Calculated properties

| Crystal | Symmetry | Method | Result |
|---|---|---|---|
| hexagonal close-packed Ir | - | r²SCAN | Ir 5d PDOS at EF (states/eV/Ir atom) 1.07 |
| Sc2VPd9 | P4/mmm | r²SCAN | Sc 3d PDOS at EF (states/eV/Sc atom) 0.20; V 3d PDOS at EF (states/eV/V atom) 1.25; Pd 4d PDOS at EF (states/eV/Pd atom) 0.28 |
| tetragonal Y₂ScIr₄Ga₃ | P4̄m2, tetragonal | r²SCAN | Y 4d PDOS at EF (states/eV/Y atom) 0.54; Sc 3d PDOS at EF (states/eV/Sc atom) 0.63; Ir 5d PDOS at EF (states/eV/Ir atom) 0.37; Ga 4s PDOS at EF (states/eV/Ga atom) 0.055; Ga 4p PDOS at EF (states/eV/Ga atom) 0.41 |
| rhombohedral Sc₈C₃NS₄ | R3̄m, rhombohedral | r²SCAN | Sc 3d PDOS at EF (states/eV/Sc atom) 0.25; C 2p PDOS at EF (states/eV/C atom) 0.039; N 2p PDOS at EF (states/eV/N atom) 0.021; S 3p PDOS at EF (states/eV/S atom) 0.029 |
| tetragonal ordered ScIn₀.₂Ga₀.₈ | P4/mmm, tetragonal | r²SCAN | Sc 3d PDOS at EF (states/eV/Sc atom) 0.54; In 5s PDOS at EF (states/eV/In atom) 0.033; In 5p PDOS at EF (states/eV/In atom) 0.15; Ga 4s PDOS at EF (states/eV/Ga atom) 0.047; Ga 4p PDOS at EF (states/eV/Ga atom) 0.13 |
| orthorhombic La₅IrAu₂N | Cmc2₁, orthorhombic | r²SCAN | La 5d PDOS at EF (states/eV/La atom) 0.82; La 4f PDOS at EF (states/eV/La atom) 0.086; Ir 5d PDOS at EF (states/eV/Ir atom) 0.15; Au 5d PDOS at EF (states/eV/Au atom) 0.046; N 2p PDOS at EF (states/eV/N atom) 0.094 |
| monoclinic Pd₃SbP | P2₁/c, monoclinic | r²SCAN | Pd 4d PDOS at EF (states/eV/Pd atom) 0.21; Sb 5s PDOS at EF (states/eV/Sb atom) 0.085; Sb 5p PDOS at EF (states/eV/Sb atom) 0.34; P 3p PDOS at EF (states/eV/P atom) 0.30 |
| rhombohedral Ta₂Mn₃Ir | R3̄m, rhombohedral | r²SCAN | Ta 5d PDOS at EF (states/eV/Ta atom) 1.06; Mn 3d PDOS at EF (states/eV/Mn atom) 0.66; Ir 5d PDOS at EF (states/eV/Ir atom) 0.31 |
| tetragonal Zr₄NiBi₂ | I4/mcm, tetragonal | r²SCAN | Zr 4d PDOS at EF (states/eV/Zr atom) 1.18; Ni 3d PDOS at EF (states/eV/Ni atom) 0.58; Bi 6s PDOS at EF (states/eV/Bi atom) 0.009; Bi 6p PDOS at EF (states/eV/Bi atom) 0.13 |
| hexagonal YPdCu₄ | P6̄m2, hexagonal | r²SCAN | Y 4d PDOS at EF (states/eV/Y atom) 1.07; Pd 4d PDOS at EF (states/eV/Pd atom) 0.18; Cu 3d PDOS at EF (states/eV/Cu atom) 0.15 |
| tetragonal ScV₄Mn₅ | P4/mmm, tetragonal | r²SCAN | Sc 3d PDOS at EF (states/eV/Sc atom) 1.51; V 3d PDOS at EF (states/eV/V atom) 0.71; Mn 3d PDOS at EF (states/eV/Mn atom) 0.39 |
| orthorhombic Sc₆AgIn₅ | Cmmm, orthorhombic | r²SCAN | Sc 3d PDOS at EF (states/eV/Sc atom) 0.79; Ag 4d PDOS at EF (states/eV/Ag atom) 0.071; In 5s PDOS at EF (states/eV/In atom) 0.009; In 5p PDOS at EF (states/eV/In atom) 0.22 |
| orthorhombic BaRuAl₄ | Pmma, orthorhombic | r²SCAN | Ba 5d PDOS at EF (states/eV/Ba atom) 0.55; Ru 4d PDOS at EF (states/eV/Ru atom) 0.75; Al 3p PDOS at EF (states/eV/Al atom) 0.40 |
| Dy5B2C5 | P4/ncc | r²SCAN | Dy 5d PDOS at EF (states/eV/Dy atom) 0.50; B 2p PDOS at EF (states/eV/B atom) 0.14; C 2p PDOS at EF (states/eV/C atom) 0.11 |
| tetragonal Mn₂Ni₃Zn | P4/mmm, tetragonal | r²SCAN | Mn 3d PDOS at EF (states/eV/Mn atom) 0.14; Ni 3d PDOS at EF (states/eV/Ni atom) 0.36; Zn 3d PDOS at EF (states/eV/Zn atom) 0.007 |
| LaMn2As2 | I4/mmm | r²SCAN | La 5d PDOS at EF (states/eV/La atom) 0.73; La 4f PDOS at EF (states/eV/La atom) 0.054; Mn 3d PDOS at EF (states/eV/Mn atom) 0.48; As 4s PDOS at EF (states/eV/As atom) 0.003; As 4p PDOS at EF (states/eV/As atom) 0.040 |
| rhombohedral Sc₄Co₂Pd | R3̄m, rhombohedral | r²SCAN | Sc 3d PDOS at EF (states/eV/Sc atom) 0.47; Co 3d PDOS at EF (states/eV/Co atom) 0.22; Pd 4d PDOS at EF (states/eV/Pd atom) 0.052 |
| tetragonal La₂RhPt₃Sn₄ | P4̄m2, tetragonal | r²SCAN | La 5d PDOS at EF (states/eV/La atom) 0.72; La 4f PDOS at EF (states/eV/La atom) 0.089; Rh 4d PDOS at EF (states/eV/Rh atom) 1.10; Pt 5d PDOS at EF (states/eV/Pt atom) 0.29; Sn 5s PDOS at EF (states/eV/Sn atom) 0.030; Sn 5p PDOS at EF (states/eV/Sn atom) 0.37 |
| CrHfSe4 | P2/m | r2SCAN+rVV10 | Cr 3d PDOS at EF (states/eV/Cr atom) 0.45; Hf 5d PDOS at EF (states/eV/Hf atom) 0.11; Se 4p PDOS at EF (states/eV/Se atom) 0.47 |
| hexagonal Hf₂TiZn₆ | P6/mmm, hexagonal | r²SCAN | Hf 5d PDOS at EF (states/eV/Hf atom) 1.45; Ti 3d PDOS at EF (states/eV/Ti atom) 1.57; Zn 3d PDOS at EF (states/eV/Zn atom) 0.024 |
| orthorhombic Nb₁₂PtZn₃ | Pmmm, orthorhombic | r²SCAN | Nb 4d PDOS at EF (states/eV/Nb atom) 1.12; Pt 5d PDOS at EF (states/eV/Pt atom) 0.27; Zn 3d PDOS at EF (states/eV/Zn atom) 0.039 |
| monoclinic Ag₃MoBr₆Cl₂ | C2/m, monoclinic | r2SCAN+U+rVV10 | Ag 4d PDOS at EF (states/eV/Ag atom) 0.78; Mo 4d PDOS at EF (states/eV/Mo atom) 0.30; Br 4p PDOS at EF (states/eV/Br atom) 0.71; Cl 3p PDOS at EF (states/eV/Cl atom) 0.60 |
| tetragonal Hf₂Pt₉Bi | P4/mmm, tetragonal | r²SCAN | Hf 5d PDOS at EF (states/eV/Hf atom) 0.19; Pt 5d PDOS at EF (states/eV/Pt atom) 0.19; Bi 6s PDOS at EF (states/eV/Bi atom) 0.087; Bi 6p PDOS at EF (states/eV/Bi atom) 0.74 |
| Ni3Zn4 | P63/m | r²SCAN | Ni 3d PDOS at EF (states/eV/Ni atom) 0.68; Zn 3d PDOS at EF (states/eV/Zn atom) 0.011 |
| monoclinic Ti₂VZn₂ | C2/m, monoclinic | r²SCAN | Ti 3d PDOS at EF (states/eV/Ti atom) 0.94; V 3d PDOS at EF (states/eV/V atom) 0.76; Zn 3d PDOS at EF (states/eV/Zn atom) 0.015 |
| orthorhombic La₃Sb₂Se | Immm, orthorhombic | r2SCAN+rVV10 | La 5d PDOS at EF (states/eV/La atom) 0.50; La 4f PDOS at EF (states/eV/La atom) 0.086; Sb 5s PDOS at EF (states/eV/Sb atom) 0.002; Sb 5p PDOS at EF (states/eV/Sb atom) 0.085; Se 4p PDOS at EF (states/eV/Se atom) 0.041 |
| Sc3HfIr2 | Pmc21 | r²SCAN | Sc 3d PDOS at EF (states/eV/Sc atom) 1.00; Hf 5d PDOS at EF (states/eV/Hf atom) 1.04; Ir 5d PDOS at EF (states/eV/Ir atom) 0.23 |
| monoclinic CrFeNi₃ | C2/m, monoclinic | r²SCAN | Cr 3d PDOS at EF (states/eV/Cr atom) 0.91; Fe 3d PDOS at EF (states/eV/Fe atom) 0.40; Ni 3d PDOS at EF (states/eV/Ni atom) 0.78 |
| tetragonal Zr₃Sn₂ | P4/mbm, tetragonal | r²SCAN | Zr 4d PDOS at EF (states/eV/Zr atom) 1.11; Sn 5s PDOS at EF (states/eV/Sn atom) 0.008; Sn 5p PDOS at EF (states/eV/Sn atom) 0.14 |
| UB12 | Fm-3m | r²SCAN | U 6d PDOS at EF (states/eV/U atom) 0.10; U 5f PDOS at EF (states/eV/U atom) 2.03; B 2p PDOS at EF (states/eV/B atom) 0.083 |
| tetragonal RuAgAs | P4/nmm, tetragonal | r²SCAN | Ru 4d PDOS at EF (states/eV/Ru atom) 0.45; Ag 4d PDOS at EF (states/eV/Ag atom) 0.025; As 4s PDOS at EF (states/eV/As atom) 0.007; As 4p PDOS at EF (states/eV/As atom) 0.10 |
| tetragonal ZrTi₂PtN | P4/mmm, tetragonal | r²SCAN | Zr 4d PDOS at EF (states/eV/Zr atom) 0.48; Ti 3d PDOS at EF (states/eV/Ti atom) 1.02; Pt 5d PDOS at EF (states/eV/Pt atom) 0.24; N 2p PDOS at EF (states/eV/N atom) 0.033 |